compound & symmetry & method & remark & highest phonon wavenumber at q = 0 (without LO–TO splitting) [cm^-1] \\
\hline
K$_4$MgCdSn$_2$ & P$\bar{6}$m2 & PBEsol & without LO-TO splitting & 202 \\